DFT results

Calculations on Cu2ZrSTe2 in C2/m, No. 12 with r2SCAN+SOC yield a harmonic mean of the directional hole effective masses of 0.363 mₑ.
Calculations on the Ba2CuN2 (100) surface in I4/mmm, No. 139 (slab thickness = 8.0 Å) with DFT-PBEsol yield a work function of 1.85 eV.
With hybrid DFT (HSE06), we obtain for vanadium on the Sn site in Ag2ZnSnS4 in I-42m, No. 121 (1-in-4 replacement) a computed largest energy gap near the Fermi level of 1.409 eV, a computed energy gap between occupied and unoccupied states of 1.409 eV, a total spin magnetic moment of the cell of 1 μ_B and a largest local magnetic moment (spin contribution) of 1.079 μ_B.
With HISS, we obtain for In2AlSb3 in Pmmn a computed energy gap of 0.00 eV.
Calculations on the Sc3Ga2N5 (010) surface in Immm, No. 71 (slab thickness = 4.4 Å) with r2SCAN+D3(BJ) yield a computed minimum direct band gap of 1.617 eV.
With r2SCAN+rVV10, we obtain for the Fe_{Ir}^{0} defect in Hf2FeIr in P4/mmm, No. 123 (32-atom supercell, elemental reference states) a formation energy of 1.68 eV.
With mBEEF, we obtain for the (10-10) surface of Y2ScGa6 in P6/mmm (19.0 Å film) a work function of 4.31 eV.
Calculations on the AuSnBi (110) surface in F-43m, No. 216 (slab thickness = 12.1 Å) with vdW-DF-cx (remark: doubtful: it includes the strain energy of another functional's geometry) yield a surface energy per unit area of 0.64 J/m2.
Calculations on K2LaReN4 in I-4 with MS-B86bl (remark: doubtful: it includes the strain energy of another functional's geometry) yield an enthalpy of formation of -0.45 eV per atom.
Calculations on the Pb_{Ni} defect in L12 Ni3Al (16.7% Pb substitution) with DFT-PBEsol yield a density of states within about 0.4 eV of the Fermi energy of 0.585 states/eV per atom, a total spin magnetic moment of the cell of 0.000 μ_B and a largest local magnetic moment (spin contribution) of 0.000 μ_B.
Calculations on a (010)-oriented film of NiYb (about 10 Å thick, with platinum in place of the outermost nickel) with hybrid DFT (HSE06) (remark: 4f moments left out) yield a magnetization M of 0.00 μ_B/atom.
Calculations on the Si_{Cu}^{0} defect in TiCuGeSi in P4/nmm, No. 129 (32-atom simulation cell) with HSEsol yield a density of states within about 0.4 eV of the Fermi energy of 0.227 states/eV per atom.
Calculations on the v_{Sn}^{0} defect (site 1 of 5) in Si7Ge2Sn5 in P1, No. 1 (42-atom supercell, elemental reference states) with hybrid DFT (HSE06) (remark: doubtful: it includes the strain energy of another functional's geometry) yield a formation energy of 2.38 eV.
With DFT (r2SCAN), we obtain for the Al_{Zr} defect in ZrS3 in P21/m, No. 11 (1-in-8 replacement) a total spin magnetic moment of the cell of 1 μ_B and a largest local magnetic moment (spin contribution) of 0.148 μ_B.
With optB88-vdW, we obtain for the (010) surface of Au2ZnAl2 in Pmmn (10.8 Å film) (remark: doubtful: it includes the strain energy of another functional's geometry) a surface energy per unit area of 1.06 J/m2.
With hybrid DFT (HSE06), we obtain for the H_{i}^{0} defect in Pb3Zn2S5 in C2/m, No. 12 (30-atom supercell, elemental reference states) (remark: doubtful: it includes the strain energy of another functional's geometry) a formation energy of 0.95 eV.